Computed values

monoclinic TlInS2 by DFT-HSE06 → ΔHf -0.63 eV atom⁻¹
orthorhombic Li4Ba6Sr6Ag2Sc6Hf3O24Te6 [F222, #22], point defect N_O by the study of a defect (r2SCAN, against HSE06's band edges, with one trapped carrier's self-interaction removed) → formation energy of the defect with the Fermi level at mid-gap, under growth conditions that favour it 2.32 eV
tetragonal Ti2MoN3 [I4/mmm, #139] by a learned potential, on a structure that the potential relaxed and DFT didn't → equilibrium volume V0 from ML force field relaxation only (no DFT relaxation) 9.57 Å3/atom, energy of formation ΔEf from a machine-learned interatomic potential at the geometry optimized with that potential rather than DFT -1.244 eV atom⁻¹, ML-potential decomposition energy (negative if stable, structure relaxed by the potential and not by DFT) 103 meV atom⁻¹
orthorhombic Zr3NiSi3 [Cmcm, #63] by DFT-r2SCAN → modulus of rigidity 108 GPa, elastic modulus (E) 264 GPa
Hg2CdZnTe4 [I-4] by r2SCAN+rVV10 → modulus of rigidity 16 GPa, elastic modulus (E) 42 GPa
alpha-CoV2O6 [C2/m] by r2SCAN+U+rVV10 → ΔHf -2.11 eV atom⁻¹
trigonal La5Ni2PtGa2Si3BrF [P3m1, #156] by r2SCAN+rVV10 (remark: the magnetic order is undecided) → magnetic moment per atom 0.01 μB per atom
cubic PdAl2 [Fm-3m, #225] by DFT-r2SCAN → density ρ 5.18 g cm⁻³, formation energy ΔEcp relative to the most competing phases 39 meV atom⁻¹, energy of cohesion 4.39 eV atom⁻¹, electronic density of states at the Fermi level N(EF) 0.37 per eV per atom